At the r²SCAN level, hexagonal Fe$_6$SiP$_2$ in P$\bar{6}$ shows a magnetic anisotropy field μ₀H_K calculated self-consistently with r²SCAN of 2.2 T, a dimensionless magnetic hardness calculated self-consistently with r²SCAN of 0.90, a (BH)max upper limit (r2SCAN, self-consistent) of 357 kJ/m³ and a r²SCAN-calculated μ_0M_s of 1.34 T.